Computed values

We ran transition-state theory on optB88-vdW//r²SCAN+rVV10 on the reaction [C4H9S]* + MoCl5 → Cl* + [C4H9S]MoCl4 at a full inhibitor layer of butanethiol (bound by BuSH + OH* → C4H9S* + H2O; 3.0 per nm²), less one molecule per cell, on hydroxylated m-ZrO2(-111) with 4.5 bridging OH/nm² (10 Pa gas pressure, 1.33 nm² cell) (remark: not checked against measurements; in the adsorbed product the ligand only bridges to the surface; with estimated vibrations) and found that its Arrhenius activation energy for product desorption into the gas phase at 400 °C is 1.93 eV and its log10 of the desorption rate constant of the gaseous product in s⁻¹ at 400 °C is 5.1.
We ran LAK on r²SCAN geometries on an In atom (bonded to 4 O; to 5 O without the defect; 2.46 Å from the defect) at an O vacancy (charge 0; the missing O was bonded to 1 In, 2 Ga and 1 Zn; nearest metals Zn at 1.7 Å, Ga at 1.8 Å, Ga at 1.9 Å, In at 2.5 Å and Zn at 3.7 Å) in a-InGaZnO4 at a low density of 5.24 g/cm³ (remark: such values missed their lab check, which had only other elements; a learned potential made the glass) and found that its quadrupole coupling constant C_Q of ¹¹⁵In is 285 MHz.